Simulation summary

monoclinic FeV2O6 (C2/c, no. 15) by r2SCAN+U → c-axis hole mass m_h,c 9.4 m_0
monoclinic NaAgBr4 (P2_1/c, no. 14) by r2SCAN+rVV10 → hole effective mass at 5° from the c axis 1.4 m_0, m_h at 5° to the (100) plane normal 5.0 m_0, hole effective mass along b 5.5 m_0
monoclinic NbP4O12 (C2/c, no. 15) by r²SCAN → hole effective mass along b 36 m_0
rhombohedral CsRb2Np3O12 (R-3m, no. 166) by r²SCAN → in-plane (ab) hole effective mass 4.1 m_0, c-axis hole mass m_h,c 10 m_0
ZnIn3AsTe4 (P1) by r2SCAN+rVV10 → hole effective mass at 11° from the c axis 0.43 m_0, m_h at 19° to the (100) plane normal 0.49 m_0, m_h* (20° from b) 0.90 m_0
monoclinic Na2CaNpBr8 (P2/m, no. 10) by r2SCAN+rVV10 → effective mass of holes at an angle of 13° to [10−1] 3.2 m_0, effective mass of holes at an angle of 17° to [101] 9.3 m_0, hole effective mass along b 12 m_0
triclinic C4H10N16O8 (P-1, no. 2) by r2SCAN+rVV10 → hole effective mass at 10° from the c* axis 6.0 m_0, effective mass of holes at an angle of 22° to [110] 29 m_0, effective mass of holes at an angle of 15° to [1−10] 41 m_0
Cs3KNa2Bi2 (P3m1) by r2SCAN+rVV10 → in-plane (ab) hole effective mass 3.1 m_0, c-axis hole mass m_h,c 2.7 m_0
monoclinic Bi4In9Ga3S24 (Pm, no. 6) by r2SCAN+rVV10 → [10−1] hole mass 1.5 m_0, hole effective mass along b 1.8 m_0, effective mass of holes at an angle of 27° to [101] 11 m_0
trigonal RbSrVCl6 (P312, no. 149) by r2SCAN+U+rVV10 → in-plane (ab) hole effective mass 14 m_0, c-axis hole mass m_h,c 13 m_0
monoclinic Cs2NdTmSe4 (P2/m, no. 10) by r2SCAN+rVV10 → hole effective mass along [100] 0.52 m_0, hole effective mass along b 0.54 m_0, effective mass of holes along c* 3.5 m_0
monoclinic Lu3Y13O24 (C2, no. 5) by r²SCAN → hole effective mass at 3° from the c axis 2.6 m_0, hole effective mass along b 6.8 m_0, m_h at 3° to the (100) plane normal 11 m_0